Simulation summary

crystal & space group & case & method & E$_{surf}$ [J m⁻²] \\
\hline
Ba2ThO4 & Pbam & (110) surface & DFT (r2SCAN) & 0.7 \\